1. the reaction cyclo[CCCHCH(O)CH]* → CHCCCHCHO* on Rh(100): harmonic transition-state theory on rev-vdW-DF2 (remark: this method missed its lab check on barriers) log10 of the forward rate constant in s⁻¹ (200 °C) 2.4, log10 of the forward rate constant in s⁻¹ (300 °C) 4.4, log10 of the forward rate constant in s⁻¹ (400 °C) 5.9, log10 of the backward rate constant in s⁻¹ (300 °C) -2.8
2. the reaction SiH2OC(CH3)(CHC(CH3)(O))* → acac* + SiH2* on Ir(100), acac: acetylacetonate: harmonic transition-state theory on optB88-vdW//rev-vdW-DF2 (remark: the same calculation in rev-vdW-DF2 missed its lab check on barriers; the saddle is mainly another motion than the bond's breaking; further bonds break past the saddle) log10 of the forward rate constant in s⁻¹ (200 °C) 10.5, log10 of the forward rate constant in s⁻¹ (300 °C) 10.9, log10 of the forward rate constant in s⁻¹ (400 °C) 11.2, log10 of the backward rate constant in s⁻¹ (300 °C, per site at unit coverages) 10.3